Simulation summary

Ba1 F6 Ti1 (space group No. 166) (-1.2% uniaxial strain along [11-20]) was studied in r2SCAN, where its lowest optical phonon at the zone centre (negative if imaginary) equals -42.66 cm⁻¹, its mean electronic relative permittivity equals 2.538 and its long-wavelength refractive index (mean over directions) equals 1.593.